Q: What does detailed balance with unit sticking on rev-vdW-DF2 give for Ir(CH2CHCH2)3 on the (100) surface of iridium (remark: this method missed its lab check on binding energies)?
A: The log₁₀ of the desorption rate coefficient in s⁻¹ at 200 °C is -1.0, the log₁₀ of the desorption rate coefficient in s⁻¹ at 300 °C is 2.3 and the log₁₀ of the desorption rate coefficient in s⁻¹ at 400 °C is 4.6.

Q: What does detailed balance with unit sticking on optB88-vdW//rev-vdW-DF2 give for cyclo[CH2CH2CH2CH2CH2] adsorbed on Si/Ti-terminated Ti5Si3(0001) (remark: the same calculation in rev-vdW-DF2 missed its lab check on binding energies; the program warned about an electronic state)?
A: The log₁₀ of the desorption rate coefficient in s⁻¹ at 200 °C is 10.8, the log₁₀ of the desorption rate coefficient in s⁻¹ at 300 °C is 11.9 and the log₁₀ of the desorption rate coefficient in s⁻¹ at 400 °C is 12.7.